When the mean spectrum of 8 random O atoms in low-density amorphous structure of InGaZnO4 at 5.53 grams per cubic centimetre (no defects, quench #2, broadening = 1 eV, energy calibrated to expt. ZnO peak) is calculated with r2SCAN with half a core hole (remark: not checked against measurements; a learned potential made the glass), the σ_peak (O K-edge absorption, 1st of 3 peaks) is 0.99 Mb, the maximum cross-section σ_max of O K-edge absorption peak 2 of 3 is 0.85 Mb and the O K-edge XANES peak cross-section (peak 3 of 3) is 0.47 Mb.